{"formula": "electron attachment to an isolated SiF₂(SH) molecule with dissociation into neutral SiF₂ and the SH⁻ anion", "xc": "CCSD(T)//ωB97X-D3(BJ)", "remark": "not checked against measurements", "thermodynamic threshold (T = 0 K) [eV]": -0.53}
{"formula": "the gas-phase ion-pair formation e⁻ + CHF2Cl → CHFCl⁺ + F⁻ + e⁻", "xc": "B2GP-PLYP-D3(BJ)//ωB97X-D3(BJ)", "remark": "not checked against measurements", "thermodynamic threshold (T = 0 K) [eV]": 10.00}
{"formula": "gas-phase ion-pair formation e⁻ + CF3COMe → CH3C(O)CF2⁺ + F⁻ + e⁻", "case": "parent molecule: 1,1,1-trifluoroacetone", "xc": "B2GP-PLYP-D3(BJ)//ωB97X-D3(BJ)", "remark": "not checked against measurements", "thermodynamic threshold (T = 0 K) [eV]": 10.23}
{"formula": "dissociative attachment process e + Se(CF₃)Cl → Cl + Se(CF₃)⁻ in the gas phase", "xc": "r2SCAN-D4//ωB97X-D3(BJ)", "remark": "not checked against measurements", "thermodynamic threshold (T = 0 K) [eV]": -0.26}